Simulation summary

crystal; space group; functional; net magnetic moment μ [Bohr magnetons per atom]
Hf2Ni2Be15; No. 166; r2SCAN; 0.00
ScPdCuSi2; I-4m2; r2SCAN; 0.00
sodium silanide; No. 186; r2SCAN; 0.00
Ti5W3B4N4; Pmm2; r2SCAN; 0.00
SrP; No. 189; r2SCAN; 0.00
Ca2Pd9Zn8; No. 166; r2SCAN; 0.00
CsRbTeO3; No. 173; PBE; 0.00
AgRuF6; No. 132; r2SCAN; 0.00
Ca2ZnSi3; No. 69; r2SCAN; 0.00
Li3YP2; No. 164; r2SCAN; 0.00
BeFeCl5; No. 15; r2SCAN+U; 0.00
AcNbO4; No. 36; r2SCAN; 0.00